DFT results

Within scalar-relativistic LDA, a two-atom system of uncharged Mn and Ba in free space (lowest electronic state found, relative to the separate atoms) (remark: not checked against measurements) is found to have an energy relative to the separated atoms at R = 0.3 Å of 8568.8 eV, an energy relative to the separated atoms at R = 0.35 Å of 5779.9 eV, an energy relative to the separated atoms at R = 0.4 Å of 4054.7 eV, an energy relative to the separated atoms at R = 0.45 Å of 2895.4 eV, an energy relative to the separated atoms at R = 0.5 Å of 2067.1 eV and an energy relative to the separated atoms at R = 0.6 Å of 1110.3 eV.
Within scalar-relativistic MP2, a two-atom system of uncharged Si and Ag in free space (lowest electronic state found, relative to the separate atoms) (remark: not checked against measurements; less sure, as one determinant describes the pair poorly) is found to have an energy relative to the separated atoms at R = 0.8 Å of 272.4 eV.
Within scalar-relativistic CCSD(T), a two-atom system of uncharged He and Li in free space (lowest electronic state found, relative to the separate atoms) (remark: not checked against measurements) is found to have an energy relative to the separated atoms at R = 0.05 Å of 1367.0 eV, an energy relative to the separated atoms at R = 0.07 Å of 891.1 eV, an energy relative to the separated atoms at R = 0.1 Å of 548.3 eV, an energy relative to the separated atoms at R = 0.125 Å of 397.6 eV, an energy relative to the separated atoms at R = 0.15 Å of 303.0 eV and an energy relative to the separated atoms at R = 0.2 Å of 195.2 eV.
Within scalar-relativistic CCSD(T), a two-atom system of uncharged I and Os in free space (lowest electronic state found, relative to the separate atoms) (remark: not checked against measurements; lacks spin-orbit coupling, which matters here) is found to have an energy relative to the separated atoms at R = 1.2 Å of 137.8 eV, an energy relative to the separated atoms at R = 1.3 Å of 90.13 eV, an energy relative to the separated atoms at R = 1.4 Å of 58.35 eV, an energy relative to the separated atoms at R = 1.5 Å of 37.30 eV, an energy relative to the separated atoms at R = 1.6 Å of 23.50 eV and an energy relative to the separated atoms at R = 1.8 Å of 7.890 eV.
Within scalar-relativistic MP2, an isolated pair of neutral Cr and As atoms (lowest electronic state found, relative to the separate atoms) (remark: not checked against measurements) is found to have an energy relative to the separated atoms at R = 0.9 Å of 165.8 eV, an energy relative to the separated atoms at R = 1 Å of 103.4 eV, an energy relative to the separated atoms at R = 1.1 Å of 64.33 eV, an energy relative to the separated atoms at R = 1.2 Å of 42.27 eV, an energy relative to the separated atoms at R = 1.3 Å of 26.38 eV and an energy relative to the separated atoms at R = 1.5 Å of 9.553 eV.
Within scalar-relativistic r2SCAN, a two-atom system of uncharged Mn and Sn in free space (lowest electronic state found, relative to the separate atoms) (remark: not checked against measurements) is found to have an energy relative to the separated atoms at R = 0.7 Å of 610.2 eV, an energy relative to the separated atoms at R = 0.8 Å of 374.1 eV, an energy relative to the separated atoms at R = 0.9 Å of 241.7 eV, an energy relative to the separated atoms at R = 1 Å of 158.9 eV, an energy relative to the separated atoms at R = 1.1 Å of 104.8 eV and an energy relative to the separated atoms at R = 1.2 Å of 68.93 eV.
Within scalar-relativistic Hartree-Fock, a two-atom system of uncharged Ca and Rb in free space (lowest electronic state found, relative to the separate atoms) (remark: not checked against measurements) is found to have an energy relative to the separated atoms at R = 0.25 Å of 8052.2 eV, an energy relative to the separated atoms at R = 0.3 Å of 5277.8 eV, an energy relative to the separated atoms at R = 0.35 Å of 3674.8 eV, an energy relative to the separated atoms at R = 0.4 Å of 2606.5 eV, an energy relative to the separated atoms at R = 0.45 Å of 1841.6 eV and an energy relative to the separated atoms at R = 0.5 Å of 1341.8 eV.
a two-atom system of uncharged Kr and Te in free space (lowest electronic state found, relative to the separate atoms) was studied in scalar-relativistic MP2 (remark: not checked against measurements), where its energy relative to the separated atoms at R = 1.5 Å equals 35.86 eV, its energy relative to the separated atoms at R = 1.6 Å equals 24.59 eV, its energy relative to the separated atoms at R = 1.8 Å equals 11.50 eV, its energy relative to the separated atoms at R = 2 Å equals 5.437 eV, its energy relative to the separated atoms at R = 2.2 Å equals 2.731 eV and its energy relative to the separated atoms at R = 2.4 Å equals 1.605 eV.
an isolated pair of neutral Sc and Lu atoms (lowest electronic state found, relative to the separate atoms) was studied in scalar-relativistic LDA (remark: not checked against measurements), where its energy relative to the separated atoms at R = 2.2 Å equals -1.108 eV and its energy relative to the separated atoms at R = 2.4 Å equals -1.818 eV.
Within scalar-relativistic CCSD(T), a two-atom system of uncharged K and Se in free space (lowest electronic state found, relative to the separate atoms) (remark: not checked against measurements) is found to have an energy relative to the separated atoms at R = 0.4 Å of 2322.7 eV, an energy relative to the separated atoms at R = 0.45 Å of 1692.7 eV, an energy relative to the separated atoms at R = 0.5 Å of 1218.6 eV, an energy relative to the separated atoms at R = 0.6 Å of 678.4 eV, an energy relative to the separated atoms at R = 0.7 Å of 415.3 eV and an energy relative to the separated atoms at R = 0.8 Å of 270.8 eV.
a two-atom system of uncharged Sr and Xe in free space (lowest electronic state found, relative to the separate atoms) was studied in scalar-relativistic MP2 (remark: not checked against measurements), where its energy relative to the separated atoms at R = 0.9 Å equals 404.9 eV, its energy relative to the separated atoms at R = 1 Å equals 274.3 eV, its energy relative to the separated atoms at R = 1.1 Å equals 192.1 eV, its energy relative to the separated atoms at R = 1.2 Å equals 137.0 eV, its energy relative to the separated atoms at R = 1.3 Å equals 98.54 eV and its energy relative to the separated atoms at R = 1.4 Å equals 71.97 eV.
a two-atom system of uncharged B and Si in free space (lowest electronic state found, relative to the separate atoms) was studied in scalar-relativistic Hartree-Fock (remark: not checked against measurements), where its energy relative to the separated atoms at R = 0.7 Å equals 80.67 eV, its energy relative to the separated atoms at R = 0.8 Å equals 53.46 eV, its energy relative to the separated atoms at R = 0.9 Å equals 36.51 eV, its energy relative to the separated atoms at R = 1 Å equals 24.93 eV, its energy relative to the separated atoms at R = 1.1 Å equals 16.63 eV and its energy relative to the separated atoms at R = 1.2 Å equals 10.72 eV.
Within scalar-relativistic r2SCAN, a two-atom system of uncharged Mn and Kr in free space (lowest electronic state found, relative to the separate atoms) (remark: not checked against measurements) is found to have an energy relative to the separated atoms at R = 1.2 Å of 50.96 eV, an energy relative to the separated atoms at R = 1.3 Å of 34.27 eV, an energy relative to the separated atoms at R = 1.4 Å of 23.37 eV, an energy relative to the separated atoms at R = 1.5 Å of 16.14 eV, an energy relative to the separated atoms at R = 1.6 Å of 11.35 eV and an energy relative to the separated atoms at R = 1.8 Å of 5.400 eV.
an isolated pair of neutral He and Y atoms (lowest electronic state found, relative to the separate atoms) was studied in scalar-relativistic r2SCAN (remark: not checked against measurements), where its energy relative to the separated atoms at R = 0.07 Å equals 9327.1 eV, its energy relative to the separated atoms at R = 0.1 Å equals 5461.7 eV, its energy relative to the separated atoms at R = 0.125 Å equals 3793.1 eV, its energy relative to the separated atoms at R = 0.15 Å equals 2751.1 eV, its energy relative to the separated atoms at R = 0.2 Å equals 1591.5 eV and its energy relative to the separated atoms at R = 0.25 Å equals 1020.1 eV.
Within scalar-relativistic LDA, a two-atom system of uncharged Tc and I in free space (lowest electronic state found, relative to the separate atoms) (remark: not checked against measurements) is found to have an energy relative to the separated atoms at R = 2.4 Å of -3.720 eV.
Within scalar-relativistic CCSD(T), a two-atom system of uncharged He and W in free space (lowest electronic state found, relative to the separate atoms) (remark: not checked against measurements; lacks spin-orbit coupling, which matters here) is found to have an energy relative to the separated atoms at R = 2 Å of 0.613 eV, an energy relative to the separated atoms at R = 2.2 Å of 0.387 eV, an energy relative to the separated atoms at R = 2.4 Å of 0.244 eV, an energy relative to the separated atoms at R = 2.6 Å of 0.150 eV, an energy relative to the separated atoms at R = 2.8 Å of 0.088 eV and an energy relative to the separated atoms at R = 3 Å of 0.048 eV.